First-principles data

glassy SiO_x at x = 1.75 (Si40O70 structural model), one H2 molecule, bottleneck of one cell, ring = 8 Si + 7 O, d(bottleneck center–nearest atom) = 2.19 Å in the unperturbed host, guest–host d_min = 2.22 Å for H···O
functional: r2SCAN on r2SCAN+rVV10 geometries
remark: not checked against measurements; the glass is a bond-switching model
overall permeation barrier along the optimal minimum-energy path (MEP) through the glass, referenced to the isolated gas species: 0.48 eV
migration barrier from the lowest-energy site to the highest saddle point on the most favorable path through the glass: 0.53 eV

monoclinic (P21/c) Hf0.5Zr0.5O2 with uncompensated vacancies on 1.56% of the O sites, clamped to the polar phase's (001) plane at -2% biaxial strain, in its own lowest orientation, one quasi-random Hf16Zr16O63 cell
functional: PBEsol
remark: not checked against measurements
shortest pseudocubic lattice parameter: 4.934 Å
intermediate pseudocubic lattice constant: 5.136 Å
longest pseudocubic lattice parameter: 5.347 Å

pristine Co(0001), surface Co atom (bonded to H and 9 Co, and to S of the adsorbate; 0.1 Å above the adsorbate-free surface's top heavy atom) beside reacted BuSH (split into C4H9S (on Co) and H (on Co)), surface concentration Γ = 1.19 nm⁻²
functional: r2SCAN ΔSCF on r2SCAN+rVV10 geometries
remark: its lab check passed, but had no case like this; its calibration, in a metal, may not carry over; other products may be lower; about the mean of a spin-split line
Co 2p3/2 binding energy (referenced to the Fermi level, calibrated to one measured line): 778.30 eV

dissociation of adsorbed MoO2I2 into adsorbed MoO2I and I on C-precovered Mo(110) (8.9 C atoms per nm²), periodic surface cell of 1.12 square nanometres
functional: rev-vdW-DF2
remark: the layer has a lower arrangement that the search missed; the surface itself rearranges; the layer rearranges into a higher form than its reference, and a lower one may exist; may include a further rebuilding of the surface
Mo–I distance in the transition state, breaking bond: 3.68 Å
modulus of the imaginary harmonic frequency of the transition structure on a rigid slab: 30 cm⁻¹
q_ads(TS), net Bader charge: -1.87 e
ZPE correction to E_a,fwd: 0.00 eV